vitreous ZrSiO4, one Kr atom, at one cell's bottleneck, in a ring of 3 Zr, 2 Si and 5 O atoms, centred 2.14 Å from the nearest atom of the undisturbed glass, closest contact Kr to O 2.56 Å, at the transition state by r²SCAN+rVV10 (remark: a learned potential made the glass; bonds of the glass change) → atoms-in-molecules (AIM) charge on krypton 0.02 e, largest atomic displacement u_max (glass atoms only) 0.56 Å, glass deformation energy E_def 1.54 eV